DFT results

r²SCAN predicts that an O atom (bonded to 1 In, 1 Ga and 1 Zn; 3.68 Å from the defect) at interstitial H (charge -1; as H on metal; nearest metals Zn at 1.7 Å, In at 2.2 Å, In at 2.2 Å, Ga at 2.9 Å and In at 3.3 Å) in amorphous InGaZnO4 of low density (4.75 g/cm³) (remark: not checked against measurements; a learned potential made the glass; usually not the lowest form at this charge; includes a lasting rearrangement of the glass; without the cell's charged background, about 0.2 eV higher per unit of positive charge; with the core hole its sign may differ) has an initial-state O 1s binding-energy shift (relative to its element's mean in the defect-free film) of 0.17 eV and an initial-state O 1s binding-energy shift (relative to the same atom without the defect) of -0.01 eV.
r2SCAN molecular dynamics gives a PKA on the O sublattice of Al₂O₃ (aluminum oxide) (corundum lattice, 190-atom box at 0 K, 22.6 eV transferred to an atom with 4 bonds to Al, knock-on direction roughly 3° from [1̄010], 48° from heading straight at a bonded atom, O atom 2.5 Å ahead lying 0.1 Å off the initial line of flight, single simulation) a distance of the struck atom from its site (at 27.65 fs) of 1.99 Å, a distance of the struck atom from its site (at 41.48 fs) of 2.04 Å, a distance of the struck atom from its site (at 64.08 fs) of 2.06 Å, a distance of the struck atom from its site (at 93.27 fs) of 2.13 Å, a distance of the struck atom from its site (at 141.24 fs) of 2.14 Å and a distance of the struck atom from its site (at 208.74 fs) of 2.43 Å.
PBEsol predicts that a 3-atom Rh cluster on Ru(0001), with a full layer of H in fcc hollows (most stable isomer identified, with any surface reaction) (remark: the same calculation in r2SCAN+rVV10 missed its lab check; it reacts with the surface, and a lower structure may well be missing) has a binding energy per atom against isolated adatoms (positive if bound) of 0.75 eV, an energy per atom relative to the bulk metal of 1.05 eV and a binding energy per atom against free atoms (positive if bound) of 5.62 eV.
RPBE predicts that As on the Si site at the (011) twin boundary in C54 TiSi₂ (1 solute atom per 1.13 nm², axes chosen with a < b < c) (remark: not checked against measurements) has a Rice-Wang change in the work of separation per solute atom (negative if embrittling) (solute at its most stable site on either fracture surface) of -1.06 eV.
PBEsol gives hexagonal SrPd₅ (P6/mmm) (remark: not checked against measurements) a ballistic conductance per area (across the (0001) plane) of 0.873 ×10¹⁵ S/m², a ballistic conductance per area (across the (10-10) plane) of 0.615 ×10¹⁵ S/m², a ballistic conductance per area (across the (11-20) plane) of 0.627 ×10¹⁵ S/m², a ballistic conductance per area (across the (10-11) plane) of 0.844 ×10¹⁵ S/m² and a ballistic conductance per area (mean over all planes) of 0.764 ×10¹⁵ S/m².
LAK + Landauer transport gives C at the asymmetric 52.2° grain boundary (3 -4 0)/(2 -11 10) (Σ75) in fcc Cu (lowest arrangement found, 8.34 solute atoms per nm²) (remark: the same calculation in r2SCAN missed its lab check on pure metals' clean boundaries; the solute changed the boundary's structure; a lower structure may exist) a specific resistance added to the clean boundary's of 0.393 fΩ m², a specific resistance of 0.595 fΩ m², a mean electron reflection probability of 40.9 % and a Landauer conductance per area of 0.6887 ×10¹⁵ S/m².
HSE06-D3(BJ)//r2SCAN+rVV10 gives the reaction O-H* + MoCp2H2 → O-MoH2(C5H5)* + CpH (MoCp2H2 = bis(cyclopentadienyl)dihydridomolybdenum) on amorphous TiO₂ with 4.1 OH/nm² (surface cell area 1.46 nm²) (remark: not checked against measurements; one patch of a glass that a learned potential made) a reaction energy (from the separated reactants to the adsorbed products) of -0.02 eV, a reaction energy (from the separated reactants to the separated products) of 0.54 eV, a reaction energy (from the separated reactants to the separated products, with the surface annealed) of 0.42 eV and a desorption energy of the gaseous product of 0.56 eV.
optB88-vdW//rev-vdW-DF2 predicts that the elementary step SiCl₂CH₂CHCH₂* + * → CH₂CHCH₂* + SiCl₂* on Si-terminated NiSi₂(111) (remark: the same calculation in rev-vdW-DF2 missed its lab check) has an activation barrier from the adsorbed reactant of 1.25 eV.
PBE0-D3(BJ)/SMD//B3LYP-D4 with no outer waters gives the aqueous conversion of [Ru(HO2)(OH)4(H2O)]⁻ (octahedral, triplet, ligand bound by 1 O, protonated at O) to [Ru(HO2)(OH)4]⁻ (trigonal bipyramidal, singlet, ligand bound by 1 O, protonated at O) (balanced by liquid water; ligand, in any protonation state: peroxide) (remark: not checked against measurements) a standard Gibbs energy change at 25 °C of 8.2 kJ/mol.
r2SCAN+rVV10 predicts that a full inhibitor layer of pinacolborane (bound by HBpin + H* → BC6H12O2* + H2) on amorphous SiO₂ with 4.1 OH/nm² (supercell area 1.45 nm², surface density 2.8 molecules per nm²) (remark: one patch of a glass that a learned potential made; sensitive to the site; the slab has a lower form; this layer may not form) has a diameter of the widest opening once the most weakly held molecule is removed of 4.7 Å, a fraction of the surface covered by the molecules' van der Waals spheres of 0.91, a diameter of the widest opening of 1.2 Å and a mean height of the molecules' top atoms above the surface of 4.7 Å.
ωB97M-V//ωB97X-D3(BJ) gives the gas-phase dissociative electron attachment e⁻ + SbH2(NMe2) → SbH(NMe2) + H⁻ (remark: not checked against measurements) a thermochemical threshold energy at 0 K of 1.88 eV.
r2SCAN+rVV10 predicts that the reaction GeH4(g) + H* → GeH3* + H2(g) (exchange with a surface group; the two bonds swap partners) at a surface Si atom on H/Si(001)-(2×1) with ε∥ = +3.0% (2.51 nm² supercell) has a zero-point correction to the activation barrier (from the adsorbed state) of -0.04 eV, a zero-point correction to the transition-state energy (relative to the separated reactants) of 0.00 eV, a zero-point correction to the adsorption energy before reaction of 0.03 eV and a zero-point correction to the reaction energy (from the separated reactants to the separated products) of -0.11 eV.
r2SCAN+rVV10 gives a free-standing (100) film of 6 cation layers cut from antipolar orthorhombic (Pbca) ZrO2 (indexed on a 10.1 × 5.3 × 5.1 Å cell, with 1 × (O replaced by 2 Cl) on each face per 27 Å² cell) (remark: not checked against measurements; the k-mesh can miss a band edge) an electron affinity (from the bulk band edge, mean of both faces) of 4.67 eV.
r²SCAN gives wurtzite GaN with 8.33% Zn and 8.33% Sn on the cation sublattice (stress-free, Ga₄₀Zn₄Sn₄N₄₈ SQS supercell, one configuration) (remark: not checked against measurements) a static permittivity perpendicular to c (at fixed strain) of 10.25 and a static permittivity along c (at fixed strain) of 11.62.
rev-vdW-DF2 gives H₂S adsorbate on the clean (111) surface of iridium (coverage 0.98 × 10¹⁴ cm⁻², molecular state) (remark: the same calculation in r2SCAN+rVV10 missed its lab check; at best metastable, as a reacted form is lower in r2SCAN+rVV10) an adsorption energy (negative if bound) of -1.07 eV.
PBEsol on r2SCAN geometries gives vacancy-assisted nickel migration in tetragonal Mo₂N (dimolybdenum nitride) (I4₁/amd) (replacing molybdenum, with a molybdenum-site vacancy as its partner) (remark: not checked against measurements; the host's order may not be its lowest; the perfect host can distort, which makes this less sure; may not be converged with the cell's size) a solute-vacancy binding energy (positive if they attract) of -0.09 eV.
r2SCAN on PBEsol geometries gives randomly distributed O interstitials in cubic Rh (rhodium metal) (Fm3̄m) (12.0 defects per 100 lattice sites) a density of states at the Fermi level of 1.2 states/(eV atom).
rev-vdW-DF2 gives the step in which adsorbed Al(CH₃)₂Cl₂ and adsorbed Ti(CH₃)Cl₂ react to give adsorbed Ti(CH₃)₂Cl₂ and adsorbed Al(CH₃)Cl₂ on Al-terminated Al₃Ti(110) (remark: this method puts whole depositions too far uphill) a reaction energy (each species adsorbed separately) of -0.65 eV.
r²SCAN gives the fluorine–boron complex (Fᵢ–B_{Ge}) in Ge (germanium) (experimental lattice constants, q = 0) a Bader charge of Ge (mean over 3 atoms 2.4 Å from the defect's centre) of 0.10 e, a Bader charge of Ge (one atom 2.7 Å from the defect's centre) of 0.36 e, a Bader charge of Ge (one atom 3.8 Å from the defect's centre) of -0.02 e, a Bader charge of Ge (mean over 6 atoms 3.9 Å from the defect's centre) of -0.01 e, a Bader charge of Ge (mean over 3 atoms 4.3 Å from the defect's centre) of -0.01 e and a Bader charge of Ge (one atom 5.0 Å from the defect's centre) of 0.00 e.
ωB97M(2)//PBE0-D3(BJ) predicts that the gas-phase reaction LaCl3(NH2Me) → LaCl3 + MeNH2 (remark: not checked against measurements) has a bond dissociation enthalpy at 298 K of 131.3 kJ/mol.
collision-limit rate theory on ωB97M-V//ωB97X-D3(BJ) predicts that the protonolysis reaction CuI(g) + N₂H₄(g) → Cu(NH₂NH)(g) + HI(g) (remark: this method missed its lab check on rates; no saddle was found, and the real rate may be far lower; the pair may be trapped as a complex) has a log10 of an upper bound on the rate constant in cm³ molecule⁻¹ s⁻¹ (100 °C, high-pressure limit) of -35.7, a log10 of an upper bound on the rate constant in cm³ molecule⁻¹ s⁻¹ (200 °C, high-pressure limit) of -30.1, a log10 of an upper bound on the rate constant in cm³ molecule⁻¹ s⁻¹ (300 °C, high-pressure limit) of -26.3 and a log10 of an upper bound on the rate constant in cm³ molecule⁻¹ s⁻¹ (400 °C, high-pressure limit) of -23.7.
PBEsol gives a 3-atom Mo cluster on bare β-Si3N4(0001) (lowest form found, unreacted with the surface) (remark: the same calculation in r2SCAN+rVV10 missed its lab check; the surface is metastable, as it has a lower form) a binding energy per atom against isolated adatoms (positive if bound) of 0.20 eV, an energy per atom relative to the bulk metal of 0.91 eV and a binding energy per atom against free atoms (positive if bound) of 6.21 eV.
r2SCAN+rVV10//rev-vdW-DF2 gives cyclo[CCCH₂CHCCCHCH]* + * → cyclo[CCCHCHCCCHCH]* + H* on IrAl(110) (Al/Ir-terminated) (remark: not checked against measurements) a reaction energy (each species adsorbed separately) of -0.15 eV.
PBEsol predicts that the open ledge with line direction [112̄] on the (111)-oriented surface of cubic Al (aluminum) (Fm3̄m) (average over 9-fold coordinated Al atoms (neighbors within 3.41 Å) on the stepped (243) surface with 8.5 Å wide terraces and unreconstructed single-layer steps) has an outward displacement from the bulk site (normal to the vicinal surface) of 0.01 Å and a mean change in its bond lengths from the bulk of -0.5 %.